Simulation summary

Q: What does r²SCAN give for Cr2Ir3Rh3 (No. 187)?
A: The mean Bader effective charge QB of Cr is 1.07 e, the mean Bader effective charge QB of Rh is -0.23 e and the mean Bader effective charge QB of Ir is -0.48 e.

Task: estimate the r²SCAN+rVV10 result for ILuO4 (No. 29).
Answer: first-neighbor distance r(I–O) 1.83 Å and first-neighbor distance r(Lu–O) 2.17 Å

Q: What does r²SCAN+U shifted to the HSE06 gap give for BaF6MnSn (No. 143)?
A: The E_onset (direct absorption, α = 1/μm) is 5.45 eV, the calculated offset of the absorption onset above the band gap is 0.12 eV, the E_onset (direct absorption, α = 10/μm) is 5.88 eV, the direct absorption coefficient at 589 nm is 0.00 per μm and the ideal solar cell efficiency for a 0.5 μm thick absorber with direct absorption only is 0.0 %.

Q: What does r²SCAN+rVV10 give for Br8Hg2KPd (No. 2)?
A: The electron effective mass m* is 1.60 m_e.

Q: What does r²SCAN+rVV10 give for Cl8H2KRu (No. 2)?
A: The distance to the convex hull is 6 meV per atom, the cohesive energy is 2.87 eV/atom and the ρ_calc is 2.63 g/cm^3.

Task: estimate the r²SCAN+U+rVV10 result for Br4CdMn (No. 166).
Answer: first-neighbor distance r(Mn–Br) 2.71 Å and first-neighbor distance r(Cd–Br) 2.77 Å

Task: estimate the r²SCAN+U result for Na4O8VY3 (No. 12).
Answer: b-axis electron effective mass 2.6 m_e and me*[001] 5.8 m_e

Task: estimate the r²SCAN+U result for Ti2(SO4)3 (P-1).
Answer: electron effective mass m* 12.00 m_e

Task: estimate the r²SCAN result for Ag9Zr (No. 12).
Answer: spectral position of the reflectivity minimum 690 nm and reflectance at the dip 63 %

Q: What does r²SCAN give for CaF6Rb3 (No. 2)?
A: The E_VBM − E_VBM(opposite spin) is 0.03 eV and the spin splitting between the conduction band edges is 5.77 eV.

Q: What does r²SCAN give for AgBi2Pd5 (No. 139)?
A: The cell volume per atom is 18.1 Å3/atom.

Q: What does r²SCAN+U give for CuO6P2 (No. 15)?
A: The distance to the convex hull is 35 meV per atom and the ρ_calc is 2.84 g/cm^3.

Q: What does r²SCAN give for Ag2Sc3Zr (No. 123) (remark: metallic, and in good metals electrons carry most of the heat)?
A: The ratio of bulk to shear moduli (K/G) is 2.14, the longitudinal wave velocity is 4.78 km/s, the transverse sound velocity is 2.57 km/s, the average sound velocity is 2.87 km/s, the Debye temperature (ΘD) is 308 K and the minimum lattice thermal conductivity κ_min is 0.72 W/(m·K).

Q: What does r²SCAN give for P3PtSe4Y8 (No. 166)?
A: The calculated fundamental gap including spin–orbit effects is 0.00 eV.

Task: estimate the r²SCAN result for CaPdSi3Sr (No. 69).
Answer: plasma energy ħω_p 3.22 eV, rms band velocity at the Fermi level 5.16 ×10⁵ m/s, resistivity–mean free path product (ρλ) 25.6 ×10⁻¹⁶ Ω m², lowest free-carrier plasma energy 1.92 eV, plasma frequency along the direction where it is highest 3.96 eV and resistivity–mean free path product along the best axis 17.1 ×10⁻¹⁶ Ω m²

Q: What does r²SCAN give for Rh5Sr8 (No. 221)?
A: The shear modulus is 14.0 GPa, the Young's modulus E is 37.3 GPa, the ν is 0.34, the ρ_calc is 5.29 g/cm^3, the B is 37.8 GPa and the A^U is 2.6.